Calculated properties

1. tetragonal intermetallic MgZr12Al3 in P4/mmm, No. 123: r2SCAN nearest-neighbour bond length d(Zr–Al) 3.07 Å, Zr–Zr nearest-neighbor distance 3.09 Å, nearest-neighbour bond length d(Mg–Zr) 3.11 Å